1. Al4Pt5PdCa2 [#65]: DFT-PBEsol (remark: doubtful) N(E) within ~0.4 eV of E_F 0.266 states/eV per atom
2. SnCdSb2 [#38]: DFT (LDA) N(E) within ~0.4 eV of E_F 0.259 states/eV per atom
3. Cr4SbP7 [#1], at 5 gigapascals: mTASK N(E) within ~0.4 eV of E_F 0.313 states/eV per atom
4. SnY4PTe2 [#74], ordered, space group C2/m, 46% unlike pairs: HSEsol N(E) within ~0.4 eV of E_F 0.269 states/eV per atom
5. Fe7MnB8 [#8]: DFT-r2SCAN N(E) within ~0.4 eV of E_F 0.461 states/eV per atom, spin polarization near E_F -32.50 %, maximum site-projected spin moment 2.479 μ_B
6. Ni3Pd3GeSi5 [#99], -3.6% axial strain in the [110] direction: r2SCAN+rVV10 N(E) within ~0.4 eV of E_F 0.282 states/eV per atom, E_strained − E_unstrained 13.92 meV per atom, σ_uniaxial (tensile > 0) -9.408 GPa
7. ZnCo3Mn5Nb3 [#156]: AM05 N(E) within ~0.4 eV of E_F 1.182 states/eV per atom, spin polarization near E_F -2.29 %, maximum site-projected spin moment 0.518 μ_B
8. CoSeS [#31], ferromagnetic order: optB86b-vdW N(E) within ~0.4 eV of E_F 0.734 states/eV per atom, spin polarization near E_F 1.51 %, maximum site-projected spin moment 0.214 μ_B
9. Cu10Au3AgMg2 [#8]: DFT-PBEsol N(E) within ~0.4 eV of E_F 0.331 states/eV per atom
10. VFeAs2 [Pmc21], spins parallel: DFT-PBEsol N(E) within ~0.4 eV of E_F 0.865 states/eV per atom, spin polarization near E_F -14.75 %, maximum site-projected spin moment 1.153 μ_B
11. Cu4As6N12O [I-43m], at 3 GPa: DFT-r2SCAN (remark: doubtful: the average over energy may be far from the value at the Fermi level itself, and can even change the other way) N(E) within ~0.4 eV of E_F 0.470 states/eV per atom, spin polarization near E_F -61.31 %
12. Pt5Fe [#65], non-spin-polarized: DFT-r2SCAN N(E) within ~0.4 eV of E_F 1.659 states/eV per atom
13. Cu6Pd2AuPt3 [#107]: DFT-r2SCAN (remark: doubtful: the average over energy may be far from the value at the Fermi level itself, and can even change the other way) N(E) within ~0.4 eV of E_F 0.709 states/eV per atom
14. AlNb3N2 [#194], under biaxial strain of -3% in the (0001) plane: DFT-r2SCAN N(E) within ~0.4 eV of E_F 0.546 states/eV per atom, E_strained − E_unstrained 1.444 meV per atom, ⟨σ_∥⟩ (tension positive) 0.143 GPa
15. Pd11Hf9 [#87], same cell size and shape as Hf9Ni11: DFT-PBEsol N(E) within ~0.4 eV of E_F 0.706 states/eV per atom
16. Ti4CuMg3N8 [#1]: DFT-PBEsol (remark: doubtful: it relaxed to a cell whose proportions differ from the given one's by over 8%) N(E) within ~0.4 eV of E_F 0.097 states/eV per atom